{"formula": "indium gallium oxide (amorphous, 2 In per 1 Ga)", "case": "O atom (bonded to 3 In and 1 Ga; 3.40 Å from the defect) at interstitial H (charge -1; as a hydroxyl; nearest metals In at 2.6 Å, In at 2.6 Å, In at 2.6 Å, Ga at 2.8 Å and In at 2.9 Å)", "xc": "LAK on r²SCAN geometries", "remark": "such values missed their lab check; a learned potential made the glass; it may ionize in a larger cell; metals trap two of the electrons, and in HSE06 such forms are almost never as stable as charge +1", "¹⁷O QCC (C_Q) [MHz]": -1.81}
{"formula": "amorphous In-Ga-Zn oxide (In:Ga:Zn = 3:1:1)", "case": "O atom (bonded to 2 In and 1 Ga at 1.85 to 2.13 Å), defect-free, quenched sample 5", "xc": "r²SCAN with semicore states", "remark": "such values missed their lab check; a learned potential made the glass; the sign means little, as η is near 1", "¹⁷O QCC (C_Q) [MHz]": -3.57}
{"formula": "a-In–Ga–Zn–O with cation ratio In:Ga:Zn = 1:3:6", "case": "O atom (bonded to 1 Ga and 3 Zn; 2.99 Å from the defect) at interstitial H (charge -1; as a hydroxyl; nearest metals Zn at 2.3 Å, Zn at 2.5 Å, Ga at 2.6 Å, Ga at 2.6 Å and Zn at 2.7 Å)", "xc": "DFT-r2SCAN", "remark": "such values missed their lab check; a learned potential made the glass; it may ionize in a larger cell; metals trap two of the electrons, and in HSE06 such forms are almost never as stable as charge +1", "¹⁷O QCC (C_Q) [MHz]": 2.62, "quadrupolar asymmetry parameter ηQ": 0.80}
{"formula": "indium zinc oxide (amorphous, 1 In per 3 Zn)", "case": "O atom (bonded to 3 In and 1 Zn; 3.33 Å from the defect) at an O vacancy holding two H (charge +2; as one H on metal and a hydroxyl; the missing O was bonded to 4 Zn; nearest metals Zn at 1.9 Å, Zn at 1.9 Å, Zn at 2.1 Å, Zn at 3.2 Å and Zn at 3.4 Å)", "xc": "HSE06 on r²SCAN geometries", "remark": "such values missed their lab check; a learned potential made the glass; the sign means little, as η is near 1", "¹⁷O QCC (C_Q) [MHz]": 2.07}
{"formula": "amorphous Ga2O3", "case": "O atom (bonded to 3 Ga; to 4 Ga without the defect; 3.41 Å from the defect) at interstitial H (charge -1; as a hydroxyl; nearest metals Ga at 2.5 Å, Ga at 2.5 Å, Ga at 2.7 Å, Ga at 2.9 Å and Ga at 3.1 Å)", "xc": "HSE06 on r²SCAN geometries", "remark": "such values missed their lab check; a learned potential made the glass; metals trap two of the electrons", "¹⁷O QCC (C_Q) [MHz]": 5.80}
{"formula": "gallium zinc oxide (amorphous, 1 Ga per 1 Zn)", "case": "O atom (bonded to 1 Ga and 3 Zn; 3.28 Å from the defect) at an O vacancy (charge +2; the missing O was bonded to 1 Ga and 3 Zn; nearest metals Ga at 2.1 Å, Zn at 2.2 Å, Zn at 2.3 Å, Zn at 2.4 Å and Zn at 3.7 Å)", "xc": "DFT-r2SCAN", "remark": "such values missed their lab check; a learned potential made the glass; the sign means little, as η is near 1", "¹⁷O QCC (C_Q) [MHz]": -1.35, "quadrupolar asymmetry parameter ηQ": 0.98}
{"formula": "amorphous In-Ga oxide (In:Ga = 1:2)", "case": "O atom (of a hydroxyl; neighbours Ga at 1.90 Å (which has 4 O), Ga at 2.15 Å (6 O), In at 2.59 Å (5 O); H at 0.986 Å; 0.99 Å from the defect) at interstitial H (charge +1; as a hydroxyl; nearest metals Ga at 2.3 Å, Ga at 2.7 Å, In at 2.7 Å, Ga at 2.8 Å and Ga at 2.9 Å)", "xc": "HSE06 on r²SCAN geometries", "remark": "such values missed their lab check; a learned potential made the glass; includes a lasting rearrangement of the glass", "¹⁷O QCC (C_Q) [MHz]": 5.92, "quadrupolar asymmetry parameter ηQ": 0.64}
{"formula": "a-In–Ga–Zn–O with cation ratio In:Ga:Zn = 1:4:1", "case": "O atom (bonded to 3 Ga and 1 Zn at 1.96 to 2.01 Å), defect-free, melt-quenched sample 5", "xc": "LAK on r²SCAN geometries", "remark": "such values missed their lab check; a learned potential made the glass", "¹⁷O QCC (C_Q) [MHz]": -2.75}
{"formula": "a-In–Ga–Zn–O with cation ratio In:Ga:Zn = 2:3:1", "case": "O atom (neighbours Ga at 1.86 Å (which has 4 O), Ga at 2.09 Å (6 O), In at 2.22 Å (5 O), In at 2.33 Å (5 O); 3.44 Å from the defect) at an O vacancy holding one H (charge -1; as H on metal; the missing O was bonded to 2 In and 2 Ga; nearest metals Ga at 1.8 Å, In at 2.4 Å, Ga at 2.5 Å, In at 3.1 Å and In at 3.3 Å)", "xc": "DFT-r2SCAN", "remark": "such values missed their lab check; a learned potential made the glass; it may ionize in a larger cell; metals trap two of the electrons, and in HSE06 such forms are almost never as stable as charge +1", "¹⁷O QCC (C_Q) [MHz]": -2.96, "quadrupolar asymmetry parameter ηQ": 0.77}
{"formula": "gallium zinc oxide (amorphous, 2 Ga per 1 Zn)", "case": "O atom (bonded to 2 Ga and 1 Zn; to 2 Ga without the defect; 3.09 Å from the defect) at an O vacancy holding one H (charge -1; as H on metal; the missing O was bonded to 3 Ga; nearest metals Ga at 1.5 Å, Ga at 2.0 Å, Zn at 2.7 Å, Ga at 2.8 Å and Zn at 3.4 Å)", "xc": "LAK on r²SCAN geometries", "remark": "such values missed their lab check; a learned potential made the glass; metals trap two of the electrons", "¹⁷O QCC (C_Q) [MHz]": -3.81}
{"formula": "a-In–Ga–Zn–O with cation ratio In:Ga:Zn = 4:1:1", "case": "O atom (bonded to 1 In, 1 Ga and 1 Zn; 3.91 Å from the defect) at interstitial H (charge +1; as a hydroxyl; nearest metals Zn at 2.5 Å, In at 2.6 Å, In at 2.6 Å, In at 3.3 Å and Zn at 3.4 Å)", "xc": "DFT-r2SCAN", "remark": "such values missed their lab check; a learned potential made the glass", "¹⁷O QCC (C_Q) [MHz]": 4.57, "quadrupolar asymmetry parameter ηQ": 0.73}
{"formula": "amorphous In-Ga-Zn oxide (In:Ga:Zn = 1:3:2)", "case": "O atom (bonded to 1 In and 2 Ga; 2.72 Å from the defect) at an O vacancy holding two H (charge 0; as two H on metals; the missing O was bonded to 2 Ga and 2 Zn; nearest metals Zn at 1.9 Å, Ga at 2.0 Å, Ga at 2.1 Å, Zn at 2.4 Å and Zn at 3.4 Å)", "xc": "HSE06 on r²SCAN geometries", "remark": "such values missed their lab check; a learned potential made the glass", "¹⁷O QCC (C_Q) [MHz]": 5.73}
{"formula": "a-In–Ga–Zn–O with cation ratio In:Ga:Zn = 1:2:1", "case": "O atom (bonded to 3 Ga; 3.31 Å from the defect) at an O vacancy with one H 2.3 Å away (charge -1; as H on metal; the missing O was bonded to 1 In, 2 Ga and 1 Zn; the metals nearest to the vacant site are Ga at 1.6 Å, In at 1.7 Å, Ga at 2.5 Å, Zn at 2.6 Å and In at 3.7 Å)", "xc": "LAK on r²SCAN geometries", "remark": "such values missed their lab check; a learned potential made the glass; metals trap two of the electrons, and in HSE06 such forms are almost never as stable as charge +1", "¹⁷O QCC (C_Q) [MHz]": 4.94}
{"formula": "indium gallium oxide (amorphous, 1 In per 1 Ga)", "case": "O atom (bonded to 3 In and 1 Ga; 3.53 Å from the defect) at interstitial H (charge +1; as a hydroxyl; nearest metals In at 2.4 Å, Ga at 2.4 Å, Ga at 2.5 Å, In at 2.6 Å and In at 3.8 Å)", "xc": "LAK on r²SCAN geometries", "remark": "such values missed their lab check; a learned potential made the glass", "¹⁷O QCC (C_Q) [MHz]": 2.67}
{"formula": "indium zinc oxide (amorphous, 5 In per 1 Zn)", "case": "O atom (bonded to 1 In and 2 Zn at 1.92 to 2.04 Å), defect-free, melt-quenched sample 7", "xc": "r²SCAN with semicore states", "remark": "such values missed their lab check; a learned potential made the glass", "¹⁷O QCC (C_Q) [MHz]": -2.83}
{"formula": "indium gallium oxide (amorphous, 1 In per 5 Ga)", "case": "O atom (bonded to 1 In and 3 Ga; 3.17 Å from the defect) at interstitial H (charge +1; as a hydroxyl; nearest metals Ga at 2.5 Å, In at 2.6 Å, Ga at 2.6 Å, In at 2.6 Å and Ga at 2.7 Å)", "xc": "LAK on r²SCAN geometries", "remark": "such values missed their lab check; a learned potential made the glass; the sign means little, as η is near 1", "¹⁷O QCC (C_Q) [MHz]": -4.08}
{"formula": "amorphous In-Zn oxide (In:Zn = 1:2)", "case": "O atom (bonded to 3 In and 1 Zn; to 2 In and 2 Zn without the defect; 3.05 Å from the defect) at an O vacancy holding one H (charge -1; as H on metal; the missing O was bonded to 1 In and 3 Zn; nearest metals Zn at 1.9 Å, Zn at 2.1 Å, In at 2.3 Å, Zn at 2.4 Å and Zn at 2.8 Å)", "xc": "DFT-r2SCAN", "remark": "such values missed their lab check; a learned potential made the glass; it may ionize in a larger cell; metals trap two of the electrons, and in HSE06 such forms are almost never as stable as charge +1", "¹⁷O QCC (C_Q) [MHz]": 2.30, "quadrupolar asymmetry parameter ηQ": 0.47}
{"formula": "gallium zinc oxide (amorphous, 1 Ga per 2 Zn)", "case": "O atom (neighbours Zn at 1.89 Å (which has 3 O), Zn at 1.95 Å (5 O), Zn at 1.98 Å (5 O); 3.06 Å from the defect) at interstitial H (charge -1; as H on metal; nearest metals Zn at 1.6 Å, Zn at 1.6 Å, Ga at 3.0 Å, Zn at 3.5 Å and Zn at 3.6 Å)", "xc": "DFT-r2SCAN", "remark": "such values missed their lab check; a learned potential made the glass; usually not the lowest form at this charge; includes a lasting rearrangement of the glass", "¹⁷O QCC (C_Q) [MHz]": 2.96, "quadrupolar asymmetry parameter ηQ": 0.46}
{"formula": "gallium zinc oxide (amorphous, 5 Ga per 1 Zn)", "case": "O atom (of a hydroxyl; neighbours Ga at 1.89 Å (which has 4 O), Ga at 2.10 Å (6 O); H at 0.967 Å; 0.97 Å from the defect) at interstitial H (charge -1; as a hydroxyl; nearest metals Ga at 2.4 Å, Ga at 2.5 Å, Ga at 2.8 Å, Ga at 3.0 Å and Ga at 3.2 Å)", "xc": "HSE06 on r²SCAN geometries", "remark": "such values missed their lab check; a learned potential made the glass; metals trap two of the electrons; includes a lasting rearrangement of the glass; the sign means little, as η is near 1", "¹⁷O QCC (C_Q) [MHz]": 7.36, "quadrupolar asymmetry parameter ηQ": 0.79}
{"formula": "a-In–Ga–Zn–O with cation ratio In:Ga:Zn = 3:2:1", "case": "O atom (bonded to 2 In and 1 Ga; 2.68 Å from the defect) at an O vacancy holding one H (charge +1; as H on metal; the missing O was bonded to 1 In and 2 Ga; nearest metals Ga at 1.7 Å, Ga at 2.1 Å, In at 2.5 Å, Ga at 3.0 Å and Zn at 3.6 Å)", "xc": "HSE06 on r²SCAN geometries", "remark": "such values missed their lab check; a learned potential made the glass", "¹⁷O QCC (C_Q) [MHz]": 5.62}
{"formula": "melt-quenched amorphous InGaZnO4 (quench rate 3 K/ps)", "case": "O atom (bonded to 1 In, 1 Ga and 1 Zn; to 1 In, 2 Ga and 1 Zn without the defect; 2.69 Å from the defect) at an O vacancy holding one H (charge -1; as H on metal; the missing O was bonded to 3 Ga; nearest metals Ga at 1.7 Å, Ga at 2.0 Å, Ga at 2.2 Å, Ga at 3.0 Å and Zn at 3.3 Å)", "xc": "HSE06 on r²SCAN geometries", "remark": "such values missed their lab check; a learned potential made the glass; metals trap two of the electrons, and in HSE06 such forms are almost never as stable as charge +1", "¹⁷O QCC (C_Q) [MHz]": 4.45}
{"formula": "a-In–Ga–Zn–O with cation ratio In:Ga:Zn = 2:1:2", "case": "O atom (bonded to 2 In and 2 Zn; 3.82 Å from the defect) at an O vacancy (charge +2; the missing O was bonded to 2 In, 1 Ga and 1 Zn; nearest metals Ga at 1.6 Å, Zn at 1.9 Å, In at 2.5 Å, In at 2.7 Å and In at 3.3 Å)", "xc": "DFT-r2SCAN", "remark": "such values missed their lab check; a learned potential made the glass; includes a lasting rearrangement of the glass", "¹⁷O QCC (C_Q) [MHz]": -3.44, "quadrupolar asymmetry parameter ηQ": 0.18}
{"formula": "amorphous In-Ga oxide (In:Ga = 3:1)", "case": "O atom (bonded to 2 In and 1 Ga at 1.84 to 2.21 Å), defect-free, quenched sample 5", "xc": "LAK on r²SCAN geometries", "remark": "such values missed their lab check; a learned potential made the glass", "¹⁷O QCC (C_Q) [MHz]": 3.88}
{"formula": "amorphous In2O3", "case": "O atom (bonded to 4 In at 2.09 to 2.37 Å), defect-free, melt-quenched sample 7", "xc": "LAK on r²SCAN geometries", "remark": "such values missed their lab check; a learned potential made the glass", "¹⁷O QCC (C_Q) [MHz]": -1.15}
{"formula": "amorphous In-Ga-Zn oxide (In:Ga:Zn = 2:1:1)", "case": "O atom (bonded to 1 In, 2 Ga and 1 Zn at 1.85 to 2.29 Å), defect-free, quenched sample 8", "xc": "LAK on r²SCAN geometries", "remark": "such values missed their lab check; a learned potential made the glass", "¹⁷O QCC (C_Q) [MHz]": -2.97}
{"formula": "a-In–Ga–Zn–O with cation ratio In:Ga:Zn = 2:1:3", "case": "O atom (bonded to 2 Ga and 1 Zn; to 2 Ga and 2 Zn without the defect; 2.57 Å from the defect) at an O vacancy (charge 0; the missing O was bonded to 1 In, 1 Ga and 2 Zn; nearest metals Zn at 1.6 Å, Zn at 1.6 Å, In at 2.0 Å, Ga at 2.3 Å and Zn at 3.3 Å)", "xc": "LAK on r²SCAN geometries", "remark": "such values missed their lab check; a learned potential made the glass", "¹⁷O QCC (C_Q) [MHz]": 4.86}
{"formula": "gallium zinc oxide (amorphous, 1 Ga per 5 Zn)", "case": "O atom (bonded to 4 Zn; 3.14 Å from the defect) at an O vacancy (charge 0; the missing O was bonded to 1 Ga and 3 Zn; nearest metals Ga at 1.5 Å, Zn at 1.6 Å, Zn at 2.7 Å, Zn at 2.8 Å and Zn at 3.1 Å)", "xc": "LAK on r²SCAN geometries", "remark": "such values missed their lab check; a learned potential made the glass", "¹⁷O QCC (C_Q) [MHz]": -1.47}
{"formula": "amorphous In-Ga-Zn oxide (In:Ga:Zn = 5:1:3)", "case": "O atom (bonded to 2 In and 1 Ga; 3.10 Å from the defect) at an O vacancy holding one H (charge +1; as H on metal; the missing O was bonded to 4 In; nearest metals In at 2.0 Å, In at 2.0 Å, In at 2.3 Å, In at 3.6 Å and In at 3.6 Å)", "xc": "DFT-r2SCAN", "remark": "such values missed their lab check; a learned potential made the glass", "¹⁷O QCC (C_Q) [MHz]": 5.61, "quadrupolar asymmetry parameter ηQ": 0.37}
{"formula": "amorphous In-Zn oxide (In:Zn = 1:5)", "case": "O atom (of a hydroxyl; neighbours Zn at 2.01 Å (which has 4 O), Zn at 2.10 Å (5 O), Zn at 2.11 Å (4 O); H at 0.974 Å; 0.97 Å from the defect) at interstitial H (charge -1; as a hydroxyl; nearest metals Zn at 2.4 Å, Zn at 2.4 Å, Zn at 2.6 Å, Zn at 2.8 Å and In at 2.9 Å)", "xc": "LAK on r²SCAN geometries", "remark": "such values missed their lab check; a learned potential made the glass; it may ionize in a larger cell; metals trap two of the electrons, and in HSE06 such forms are almost never as stable as charge +1", "¹⁷O QCC (C_Q) [MHz]": -6.38, "quadrupolar asymmetry parameter ηQ": 0.39}
{"formula": "amorphous In-Zn oxide (In:Zn = 1:1)", "case": "O atom (bonded to 1 In and 3 Zn; 2.67 Å from the defect) at an O vacancy holding two H (charge 0; as two H on metals; the missing O was bonded to 3 In; nearest metals In at 1.9 Å, In at 2.3 Å, In at 2.4 Å, Zn at 3.2 Å and Zn at 3.3 Å)", "xc": "LAK on r²SCAN geometries", "remark": "such values missed their lab check; a learned potential made the glass; includes a lasting rearrangement of the glass", "¹⁷O QCC (C_Q) [MHz]": 1.08}
{"formula": "indium zinc oxide (amorphous, 2 In per 1 Zn)", "case": "O atom (bonded to 2 In and 2 Zn; 3.98 Å from the defect) at interstitial H (charge -1; as a hydroxyl; nearest metals In at 2.4 Å, In at 2.5 Å, Zn at 2.6 Å, In at 2.7 Å and In at 2.8 Å)", "xc": "DFT-r2SCAN", "remark": "such values missed their lab check; a learned potential made the glass; it may ionize in a larger cell; metals trap two of the electrons, and in HSE06 such forms are almost never as stable as charge +1; includes a lasting rearrangement of the glass", "¹⁷O QCC (C_Q) [MHz]": 2.39, "quadrupolar asymmetry parameter ηQ": 0.79}